Relaxed structures from a DFT study of these cases:
- Hf(NO3)4 adsorbed on wurtzite CoO(0001) with 5.7 bridging OH per nm² (a model of cobalt's native oxide)
- the reaction Hf(NO3)4 → Hf(NO3)3* + NO3* on wurtzite CoO(0001) with 5.7 bridging OH per nm² (a model of cobalt's native oxide)
- the reaction O-H* + Hf(NO3)4 → O-Hf(NO3)3* + HNO3 on wurtzite CoO(0001) with 5.7 bridging OH per nm² (a model of cobalt's native oxide)

They can include metastable forms and reference structures, such as a clean host or a free molecule. Learned potentials proposed many of the starting structures, and made any amorphous part.

A slab (Co48H16O56), relaxed in r2SCAN+rVV10 with the first 40 atoms held:
120
Lattice="12.7368 0 0 -6.3684 11.0304 0 0 0 30" pbc="T T F"
H 1.754 0.906 6
H 8.122 0.905 6.001
H 0.161 3.662 6
H 6.529 3.664 6.001
H -1.429 6.42 6.001
H 4.937 6.42 6
H -3.023 9.176 6.001
H 3.343 9.177 6.001
O 1.616 0.841 6.953
O 7.983 0.842 6.953
O 4.662 0.851 7.036
O 11.029 0.853 7.035
O 0.023 3.599 6.952
O 3.07 3.609 7.035
O 6.391 3.6 6.953
O 9.437 3.61 7.036
O -1.568 6.356 6.953
O 1.477 6.366 7.035
O 4.799 6.357 6.953
O 7.845 6.368 7.035
O -3.161 9.113 6.953
O -0.115 9.124 7.035
O 3.206 9.114 6.953
O 6.253 9.125 7.036
Co -0.131 1.685 7.573
Co 6.237 1.686 7.574
Co -1.722 4.443 7.574
Co 4.645 4.444 7.575
Co -3.314 7.199 7.574
Co 3.053 7.201 7.575
Co -4.906 9.958 7.574
Co 1.461 9.959 7.574
Co 3.227 1.888 7.74
Co 9.595 1.89 7.74
Co 1.635 4.645 7.739
Co 8.002 4.647 7.74
Co 0.044 7.403 7.741
Co 6.411 7.405 7.74
Co -1.549 10.16 7.74
Co 4.818 10.162 7.739
O 6.338 1.801 9.508
O -0.092 1.893 9.511
O -1.692 4.638 9.518
O 4.747 4.567 9.52
O 3.158 7.314 9.524
O -3.265 7.413 9.512
O 1.561 10.07 9.514
O -4.836 10.192 9.5
O 3.249 1.815 9.702
O 9.56 1.903 9.701
O 1.646 4.557 9.704
O 7.976 4.658 9.708
O 0.051 7.305 9.705
O 6.363 7.418 9.703
O -1.53 10.072 9.701
O 4.765 10.186 9.693
Co 7.95 0.899 10.123
Co 1.52 1.006 10.128
Co 6.357 3.649 10.114
Co -0.082 3.738 10.129
Co -1.672 6.484 10.134
Co 3.168 9.169 10.136
Co -3.252 9.26 10.133
Co 4.757 6.403 10.154
Co 6.368 9.29 10.344
Co 4.829 0.883 10.384
Co 11.132 0.992 10.429
Co 3.234 3.646 10.398
Co 9.543 3.725 10.441
Co 1.64 6.392 10.392
Co 7.956 6.506 10.386
Co 0.052 9.147 10.385
O 7.961 0.733 12.019
O 1.448 1.12 12.041
O 6.395 3.48 12.021
O -0.161 3.841 12.044
O -3.349 9.349 12.048
O 4.829 6.273 12.09
O -1.777 6.564 12.052
O 3.219 9.043 12.051
O 6.373 9.351 12.315
O 4.872 0.775 12.376
O 11.118 0.996 12.399
O 3.316 3.572 12.4
O 9.503 3.711 12.436
O 1.707 6.297 12.401
O 7.914 6.54 12.389
O 0.094 9.023 12.387
Co 6.5 1.733 12.845
Co -0.06 2.053 12.833
Co -1.658 4.779 12.846
Co 3.326 7.284 12.785
Co 6.24 7.46 12.801
Co -3.227 7.573 12.843
Co 1.708 10.021 12.775
Co -4.8 10.371 12.824
Co 3.173 1.667 12.875
Co 1.567 4.389 12.873
Co 4.966 4.502 12.863
Co 7.806 4.608 12.859
Co -0.043 7.123 12.869
Co -1.619 9.905 12.866
Co 4.655 10.102 13.018
Co 9.363 1.758 13.085
O 4.737 8.101 14.068
O 3.047 10.804 14.095
O 2.533 0.368 14.235
O 0.926 3.096 14.233
O -0.674 5.831 14.237
O -2.252 8.611 14.238
O 7.776 2.124 14.283
O 6.374 4.777 14.264
H 1.504 2.595 14.819
H 7.584 2.93 14.778
H -0.092 5.333 14.822
H -1.671 8.119 14.828
H -3.254 10.903 14.823
H 6.343 5.52 14.874
H 4.707 8.081 15.027
H 2.871 10.917 15.032

A slab (Co48H16HfN4O68), relaxed in r2SCAN+rVV10 with the first 40 atoms held:
137
Lattice="12.7368 0 0 -6.3684 11.0304 0 0 0 30" pbc="T T F"
H 1.754 0.906 6
H 8.122 0.905 6.001
H 0.161 3.662 6
H 6.529 3.664 6.001
H -1.429 6.42 6.001
H 4.937 6.42 6
H -3.023 9.176 6.001
H 3.343 9.178 6.001
O 1.616 0.842 6.953
O 7.983 0.842 6.953
O 4.662 0.851 7.036
O 11.029 0.853 7.035
O 0.023 3.598 6.952
O 3.07 3.609 7.035
O 6.391 3.6 6.953
O 9.437 3.61 7.036
O -1.568 6.356 6.953
O 1.477 6.366 7.036
O 4.799 6.357 6.953
O 7.845 6.368 7.035
O -3.161 9.113 6.953
O -0.115 9.124 7.035
O 3.206 9.114 6.953
O 6.253 9.126 7.036
Co -0.131 1.685 7.573
Co 6.238 1.686 7.574
Co -1.722 4.443 7.574
Co 4.645 4.444 7.574
Co -3.314 7.199 7.574
Co 3.053 7.201 7.574
Co -4.906 9.958 7.574
Co 1.46 9.959 7.574
Co 3.228 1.888 7.74
Co 9.595 1.89 7.74
Co 1.635 4.645 7.739
Co 8.002 4.647 7.74
Co 0.044 7.403 7.741
Co 6.411 7.405 7.739
Co -1.55 10.16 7.74
Co 4.818 10.162 7.739
O 6.333 1.791 9.535
O -0.05 1.903 9.498
O 4.744 4.544 9.52
O -1.687 4.635 9.514
O 3.158 7.339 9.542
O -3.253 7.401 9.5
O -4.878 10.149 9.511
O 1.572 10.087 9.549
O 3.207 1.791 9.681
O 9.525 1.886 9.712
O 1.626 4.575 9.689
O 7.931 4.637 9.696
O 0.052 7.295 9.689
O 6.322 7.379 9.689
O -1.565 10.056 9.679
O 4.772 10.13 9.71
Co -0.076 3.741 10.141
Co -1.665 6.482 10.139
Co -3.278 9.24 10.133
Co 7.917 0.893 10.208
Co 1.517 0.955 10.169
Co 6.324 3.636 10.193
Co 4.734 6.372 10.193
Co 3.16 9.162 10.223
Co 4.783 0.866 10.349
Co 11.161 0.976 10.297
Co 7.942 6.506 10.336
Co 0.017 9.136 10.338
Co 3.205 3.632 10.36
Co 9.525 3.747 10.379
Co 1.637 6.4 10.397
Co 6.37 9.208 10.402
O -1.727 6.575 12.047
O -3.36 9.314 12.039
O 1.443 1.018 12.076
O 6.44 3.507 12.115
O -0.164 3.821 12.052
O 4.779 6.183 12.108
O 7.999 0.843 12.185
O 3.229 9.126 12.199
O 4.795 0.737 12.315
O 11.188 1.03 12.27
O 3.224 3.544 12.306
O 7.958 6.586 12.293
O 0.027 9.053 12.313
O 9.502 3.807 12.389
O 1.703 6.336 12.388
O 6.372 9.166 12.378
Co 1.623 10.027 12.739
Co 6.377 1.709 12.813
Co 9.536 1.897 12.773
Co 7.831 4.706 12.802
Co -3.205 7.552 12.837
Co 4.776 10.192 12.807
Co 0.012 2.053 12.862
Co 1.558 4.427 12.879
Co -1.616 4.811 12.86
Co -0.031 7.167 12.927
Co 3.349 7.257 12.851
Co -1.676 9.906 12.894
Co -4.82 10.271 12.876
Co 3.134 1.656 12.984
Co 4.857 4.426 12.966
Co 6.225 7.263 13.047
O 6.424 5.348 14.103
O 0.959 3.114 14.23
O -2.244 8.576 14.238
O 2.518 0.269 14.261
O -0.661 5.84 14.253
O 4.644 7.719 14.359
O 4.612 2.975 14.512
O 9.53 1.752 14.769
O 6.527 1.946 14.794
O 1.866 10.14 14.776
O 4.64 10.255 14.811
H 1.464 2.704 14.94
H -0.11 5.388 14.9
H -1.683 8.108 14.866
H 4.689 9.252 14.875
H -3.324 10.85 14.931
O 1.545 7.973 14.975
H 6.493 5.278 15.059
H 4.632 7.07 15.07
H 9.297 2.587 15.193
N 5.625 2.719 15.27
N 2.026 8.999 15.402
Hf 9.817 0.236 16.097
O 5.738 3.212 16.368
O 2.756 9.078 16.419
O 11.72 1.286 16.591
O 7.977 0.259 17.298
O 9.247 1.982 17.46
N 11.943 0.561 17.624
O 4.63 10.717 17.832
N 8.161 1.419 17.855
O 0.163 0.659 18.321
O 7.411 1.887 18.645

A slab (Co48H16O56), relaxed in r2SCAN+rVV10 with the first 40 atoms held:
120
Lattice="12.7368 0 0 -6.3684 11.0304 0 0 0 30" pbc="T T F"
H 1.754 0.906 6.001
H 8.122 0.905 6.001
H 0.161 3.662 6
H 6.529 3.664 6.001
H -1.429 6.42 6.001
H 4.937 6.42 6.001
H -3.023 9.176 6.001
H 3.343 9.178 6.001
O 1.616 0.842 6.953
O 7.983 0.842 6.953
O 4.662 0.851 7.036
O 11.029 0.853 7.035
O 0.023 3.598 6.952
O 3.07 3.609 7.035
O 6.391 3.6 6.953
O 9.437 3.61 7.036
O -1.568 6.356 6.953
O 1.477 6.366 7.036
O 4.799 6.357 6.953
O 7.845 6.368 7.035
O -3.161 9.113 6.953
O -0.115 9.124 7.035
O 3.206 9.114 6.953
O 6.253 9.126 7.036
Co -0.131 1.685 7.573
Co 6.238 1.686 7.574
Co -1.722 4.443 7.574
Co 4.645 4.444 7.574
Co -3.314 7.199 7.574
Co 3.053 7.201 7.574
Co -4.906 9.958 7.574
Co 1.46 9.959 7.574
Co 3.228 1.888 7.74
Co 9.595 1.89 7.74
Co 1.635 4.645 7.739
Co 8.002 4.647 7.74
Co 0.044 7.403 7.741
Co 6.411 7.405 7.74
Co -1.55 10.16 7.74
Co 4.818 10.162 7.739
O 6.34 1.811 9.519
O -0.101 1.882 9.517
O 4.75 4.557 9.524
O -1.673 4.657 9.512
O 3.152 7.311 9.513
O -3.244 7.435 9.5
O 1.562 10.075 9.508
O -4.869 10.166 9.512
O 3.238 1.8 9.705
O 9.568 1.901 9.708
O 1.642 4.547 9.704
O 7.955 4.661 9.703
O 0.063 7.315 9.702
O 6.357 7.429 9.693
O -1.527 10.089 9.702
O 4.783 10.176 9.701
Co 7.949 0.892 10.115
Co 1.51 0.981 10.127
Co -0.081 3.727 10.135
Co 4.76 6.412 10.136
Co -1.66 6.504 10.133
Co 3.174 9.17 10.121
Co -3.256 9.28 10.127
Co 6.349 3.647 10.155
Co 7.96 6.533 10.344
Co 4.827 0.89 10.398
Co 11.135 0.968 10.441
Co 3.231 3.635 10.392
Co 9.548 3.749 10.385
Co 1.644 6.388 10.385
Co 0.053 9.157 10.384
Co 6.355 9.265 10.429
O 7.989 0.724 12.022
O 1.432 1.084 12.043
O -1.755 6.596 12.047
O 3.184 9.002 12.017
O -3.328 9.396 12.039
O 6.423 3.518 12.091
O -0.185 3.808 12.053
O 4.813 6.287 12.051
O 7.966 6.597 12.315
O 4.909 0.819 12.4
O 11.094 0.954 12.434
O 3.3 3.541 12.402
O 9.509 3.787 12.389
O 1.685 6.264 12.387
O 0.097 9.051 12.376
O 6.342 9.27 12.4
Co -0.065 2.021 12.844
Co 4.92 4.529 12.786
Co 7.835 4.706 12.801
Co -1.634 4.82 12.843
Co 3.3 7.261 12.777
Co -3.207 7.617 12.825
Co 1.726 10.006 12.845
Co -4.837 10.327 12.834
Co 3.159 1.633 12.874
Co 6.561 1.746 12.864
Co 9.4 1.855 12.857
Co 1.55 4.364 12.87
Co -0.025 7.152 12.866
Co -1.603 9.942 12.872
Co 6.248 7.346 13.02
Co 4.584 10.029 13.08
O 6.332 5.344 14.068
O 4.637 8.041 14.096
O 2.518 0.338 14.234
O 0.917 3.073 14.237
O -0.661 5.861 14.239
O -2.243 8.645 14.235
O 7.972 2.021 14.264
O 3.001 10.393 14.285
H 9.179 0.17 14.778
H 1.497 2.576 14.824
H -0.079 5.372 14.83
H -1.66 8.149 14.82
H -3.271 10.866 14.817
H 7.942 2.763 14.875
H 6.302 5.328 15.027
H 4.459 8.167 15.03

A slab (Co48H15HfN3O65), relaxed in r2SCAN+rVV10 with the first 40 atoms held:
132
Lattice="12.7368 0 0 -6.3684 11.0304 0 0 0 30" pbc="T T F"
H 1.754 0.906 6.001
H 8.122 0.905 6.001
H 0.161 3.662 6
H 6.529 3.664 6.001
H -1.429 6.42 6.001
H 4.937 6.42 6.001
H -3.023 9.176 6.001
H 3.343 9.178 6.001
O 1.616 0.842 6.953
O 7.983 0.842 6.953
O 4.662 0.851 7.036
O 11.029 0.853 7.035
O 0.023 3.598 6.952
O 3.07 3.609 7.035
O 6.391 3.6 6.953
O 9.437 3.61 7.036
O -1.568 6.356 6.953
O 1.477 6.366 7.036
O 4.799 6.357 6.953
O 7.845 6.368 7.035
O -3.161 9.113 6.953
O -0.115 9.124 7.035
O 3.206 9.114 6.953
O 6.253 9.126 7.036
Co -0.131 1.685 7.573
Co 6.238 1.686 7.574
Co -1.722 4.443 7.574
Co 4.645 4.444 7.574
Co -3.314 7.199 7.574
Co 3.053 7.201 7.574
Co -4.906 9.958 7.574
Co 1.46 9.959 7.574
Co 3.228 1.888 7.74
Co 9.595 1.89 7.74
Co 1.635 4.645 7.739
Co 8.002 4.647 7.74
Co 0.044 7.403 7.741
Co 6.411 7.405 7.74
Co -1.55 10.16 7.74
Co 4.818 10.162 7.739
O 6.311 1.784 9.52
O -0.095 1.884 9.537
O -1.629 4.612 9.547
O 4.85 4.597 9.474
O 3.151 7.269 9.517
O -3.227 7.397 9.519
O 1.551 10.056 9.518
O -4.864 10.16 9.514
O 3.228 1.795 9.688
O 9.481 1.923 9.688
O 1.579 4.556 9.695
O 7.993 4.678 9.704
O 0.055 7.311 9.713
O 6.405 7.432 9.696
O -1.54 10.088 9.709
O 4.732 10.148 9.685
Co 1.518 0.972 10.124
Co 6.403 3.629 10.139
Co 4.793 6.425 10.126
Co 3.136 9.117 10.137
Co -3.252 9.248 10.123
Co 7.906 0.869 10.164
Co 3.264 3.695 10.187
Co -1.644 6.465 10.175
Co 11.06 0.978 10.31
Co -0.073 3.701 10.281
Co 4.804 0.889 10.422
Co 9.555 3.755 10.427
Co 1.636 6.382 10.419
Co 7.977 6.517 10.41
Co 0.036 9.149 10.403
Co 6.331 9.27 10.372
O 6.518 3.436 12.034
O 4.896 6.262 12.021
O 3.169 8.906 12.037
O -3.341 9.356 12.041
O 7.949 0.67 12.062
O 1.531 1.043 12.064
O 3.454 3.725 12.104
O -1.736 6.521 12.102
O 10.95 0.972 12.283
O -0.037 3.699 12.259
O 4.792 0.839 12.439
O 9.557 3.801 12.422
O 1.703 6.266 12.416
O 7.94 6.588 12.407
O 0.057 9.054 12.406
O 6.253 9.335 12.358
Co -0.108 1.825 12.687
Co 3.178 1.911 12.771
Co 5.06 4.517 12.799
Co -4.858 10.283 12.784
Co 6.497 1.707 12.905
Co 9.317 1.882 12.927
Co 1.744 4.347 12.893
Co 7.85 4.661 12.895
Co -0.006 7.149 12.902
Co 3.376 7.178 12.863
Co 6.224 7.434 12.902
Co -3.18 7.581 12.855
Co -1.64 9.961 12.889
Co 1.724 9.956 12.866
Co 4.513 10.117 12.874
Co -1.554 4.761 12.97
O 2.122 2.877 14.182
O 6.39 4.765 14.231
O 4.761 7.53 14.245
O 7.891 1.967 14.284
O -0.604 5.892 14.293
O -2.344 8.718 14.286
O 3.102 10.225 14.261
O -4.175 10.917 14.573
O -0.157 1.514 14.764
H 7.766 2.664 14.938
H 6.256 5.457 14.887
H 4.615 8.229 14.891
H -3.56 10.226 14.888
H 2.985 10.961 14.873
O -1.66 3.093 15.035
H -0.085 5.553 15.029
H -1.794 8.303 14.958
N -0.591 2.609 15.346
O 4.235 1.732 15.618
Hf 1.981 1.626 15.671
O 0.218 3.114 16.158
N 4.283 2.639 16.528
O 5.292 3.147 16.906
O 3.114 2.957 16.989
O 2.801 0.134 17.254
O 0.74 0.747 17.284
N -4.71 11.017 17.804
O -4.935 10.26 18.696

A slab (Co48H16HfN4O68), relaxed in r2SCAN+rVV10 with the first 40 atoms held:
137
Lattice="12.7368 0 0 -6.3684 11.0304 0 0 0 30" pbc="T T F"
H 1.754 0.906 6
H 8.122 0.905 6.001
H 0.161 3.662 6
H 6.529 3.664 6.001
H -1.429 6.42 6.001
H 4.937 6.42 6
H -3.023 9.176 6.001
H 3.343 9.177 6.001
O 1.616 0.841 6.953
O 7.983 0.842 6.953
O 4.662 0.851 7.036
O 11.029 0.853 7.035
O 0.023 3.599 6.952
O 3.07 3.609 7.035
O 6.391 3.6 6.953
O 9.437 3.61 7.036
O -1.568 6.356 6.953
O 1.477 6.366 7.035
O 4.799 6.357 6.953
O 7.845 6.368 7.035
O -3.161 9.113 6.953
O -0.115 9.124 7.035
O 3.206 9.114 6.953
O 6.253 9.125 7.036
Co -0.131 1.685 7.573
Co 6.237 1.686 7.574
Co -1.722 4.443 7.574
Co 4.645 4.444 7.575
Co -3.314 7.199 7.574
Co 3.053 7.201 7.575
Co -4.906 9.958 7.574
Co 1.461 9.959 7.574
Co 3.227 1.888 7.74
Co 9.595 1.89 7.74
Co 1.635 4.645 7.739
Co 8.002 4.647 7.74
Co 0.044 7.403 7.741
Co 6.411 7.405 7.74
Co -1.549 10.16 7.74
Co 4.818 10.162 7.739
O -0.066 1.823 9.519
O 6.324 1.841 9.54
O -1.635 4.591 9.507
O 4.746 4.567 9.537
O -3.24 7.34 9.512
O 3.119 7.36 9.521
O -4.816 10.128 9.505
O 1.511 10.129 9.529
O 9.575 1.834 9.712
O 3.172 1.887 9.685
O 1.622 4.622 9.703
O 7.948 4.609 9.702
O 0.027 7.364 9.695
O 6.368 7.353 9.684
O -1.585 10.118 9.678
O 4.791 10.106 9.701
Co -0.027 3.679 10.123
Co -1.628 6.44 10.129
Co 4.719 6.423 10.135
Co -3.23 9.189 10.122
Co 3.113 9.205 10.124
Co 1.547 0.936 10.157
Co 7.913 0.925 10.193
Co 6.325 3.668 10.245
Co 4.741 0.935 10.333
Co 9.552 3.7 10.339
Co 6.403 9.193 10.343
Co 11.161 0.912 10.392
Co 3.193 3.706 10.438
Co 1.596 6.452 10.426
Co 7.955 6.457 10.38
Co -0.022 9.199 10.388
O -0.06 3.584 12.036
O -1.648 6.364 12.042
O -3.234 9.135 12.034
O 1.555 0.877 12.071
O 4.68 6.404 12.052
O 3.082 9.229 12.067
O 7.978 0.901 12.157
O 6.411 3.583 12.206
O 4.662 0.871 12.28
O 9.524 3.712 12.314
O 7.935 6.504 12.344
O -0.08 9.162 12.349
O 6.46 9.161 12.312
O 11.17 0.824 12.409
O 3.191 3.694 12.405
O 1.574 6.443 12.402
Co 6.322 1.722 12.661
Co 0.057 1.836 12.806
Co -1.539 4.592 12.753
Co 4.829 4.629 12.801
Co -3.135 7.373 12.757
Co 3.195 7.409 12.76
Co 4.746 9.95 12.815
Co -4.692 10.143 12.782
Co 1.532 10.097 12.782
Co 9.556 1.844 12.883
Co 1.442 4.528 13.048
Co 7.9 4.647 12.987
Co 6.231 7.315 13.048
Co -1.766 10.046 13.036
Co 3.05 1.797 13.116
Co -0.169 7.275 13.062
O 4.579 8.287 14.047
O 1.383 2.667 14.114
O -0.205 5.381 14.09
O 6.14 5.512 14.072
O -1.79 8.163 14.109
O -3.358 10.934 14.132
O 6.43 1.63 14.696
O 9.286 1.765 14.791
O 2.007 10.355 14.762
H 8.734 0.265 14.861
O 8.792 4.567 14.901
H -0.363 5.186 15.02
H 5.989 5.437 15.019
H -1.972 8.071 15.048
H 4.441 8.367 14.994
H 1.243 2.685 15.067
O 4.868 3.085 15.138
H -3.482 10.865 15.082
N 5.986 2.625 15.332
H 1.33 10.285 15.444
O 8.557 6.65 15.568
N 8.679 5.486 15.836
O 6.773 3.187 16.182
O -1.696 3.684 16.181
Hf 8.973 2.788 16.327
N -1.121 2.716 16.808
O 0.073 2.615 16.899
O 8.728 5.005 16.999
O 8.157 0.928 17.21
O 10.792 1.877 17.3
N 7.973 1.407 18.405
O 8.336 2.627 18.512
O 7.506 0.762 19.293

A slab (Co48H16O56), relaxed in r2SCAN+rVV10 with the first 40 atoms held:
120
Lattice="12.7368 0 0 -6.3684 11.0304 0 0 0 30" pbc="T T F"
H 1.754 0.906 6
H 8.122 0.905 6.001
H 0.161 3.662 6
H 6.529 3.664 6.001
H -1.429 6.42 6.001
H 4.937 6.42 6
H -3.023 9.176 6.001
H 3.343 9.177 6.001
O 1.616 0.841 6.953
O 7.983 0.842 6.953
O 4.662 0.851 7.036
O 11.029 0.853 7.035
O 0.023 3.599 6.952
O 3.07 3.609 7.035
O 6.391 3.6 6.953
O 9.437 3.61 7.036
O -1.568 6.356 6.953
O 1.477 6.366 7.035
O 4.799 6.357 6.953
O 7.845 6.368 7.035
O -3.161 9.113 6.953
O -0.115 9.124 7.035
O 3.206 9.114 6.953
O 6.253 9.125 7.036
Co -0.131 1.685 7.573
Co 6.237 1.686 7.574
Co -1.722 4.443 7.574
Co 4.645 4.444 7.575
Co -3.314 7.199 7.574
Co 3.053 7.201 7.575
Co -4.906 9.958 7.574
Co 1.461 9.959 7.574
Co 3.227 1.888 7.74
Co 9.595 1.89 7.74
Co 1.635 4.645 7.739
Co 8.002 4.647 7.74
Co 0.044 7.403 7.741
Co 6.411 7.405 7.74
Co -1.549 10.16 7.74
Co 4.818 10.162 7.739
O -0.088 1.805 9.533
O 6.316 1.828 9.519
O -1.621 4.593 9.503
O 4.738 4.588 9.528
O -3.246 7.362 9.522
O 3.13 7.383 9.537
O -4.801 10.113 9.509
O 1.53 10.119 9.51
O 3.187 1.867 9.693
O 9.585 1.857 9.704
O 1.618 4.606 9.701
O 7.941 4.619 9.698
O 0.033 7.315 9.675
O 6.38 7.355 9.693
O -1.596 10.148 9.677
O 4.766 10.116 9.725
Co 1.549 0.928 10.133
Co 7.911 0.93 10.147
Co -0.03 3.663 10.128
Co -1.64 6.441 10.115
Co 4.725 6.435 10.142
Co 6.32 3.647 10.201
Co -3.208 9.202 10.187
Co 3.095 9.215 10.203
Co 9.552 3.723 10.327
Co -0.029 9.178 10.291
Co 6.398 9.204 10.332
Co 4.77 0.947 10.411
Co 11.13 0.92 10.432
Co 3.199 3.693 10.408
Co 1.612 6.439 10.41
Co 7.966 6.455 10.402
O -0.047 3.599 12.049
O -1.656 6.366 12.032
O 1.504 0.867 12.053
O 8.017 0.856 12.059
O 6.341 3.524 12.128
O 4.712 6.408 12.076
O -3.164 9.18 12.107
O -0.091 9.031 12.208
O 3.025 9.261 12.18
O 4.733 0.955 12.337
O 9.548 3.774 12.295
O 6.443 9.178 12.307
O 3.196 3.684 12.387
O 1.63 6.417 12.392
O 7.972 6.456 12.381
O 11.078 0.878 12.501
Co -1.534 4.612 12.745
Co 4.851 4.6 12.737
Co 0.025 1.838 12.789
Co 9.431 1.909 12.835
Co -3.113 7.39 12.766
Co 3.221 7.415 12.773
Co 4.727 9.979 12.833
Co -4.683 10.144 12.779
Co 1.393 10.108 12.761
Co 3.069 1.778 13.011
Co 6.428 1.751 12.959
Co 1.476 4.52 13.027
Co 7.83 4.554 13.023
Co -0.134 7.249 12.999
Co 6.266 7.308 13.01
Co -1.631 10.051 13.183
O 1.4 2.64 14.098
O 7.975 2.667 14.121
O -0.169 5.377 14.087
O 6.2 5.433 14.09
O -1.725 8.102 14.147
O 4.638 8.283 14.076
O 0.098 10.921 14.111
O -3.374 10.962 14.125
H -0.295 5.37 15.038
H 6.081 5.354 15.039
H 4.526 8.3 15.028
H 1.307 2.621 15.052
H 8.021 2.608 15.077
H -1.842 7.984 15.092
H 0.242 10.931 15.06
H -3.533 10.975 15.071
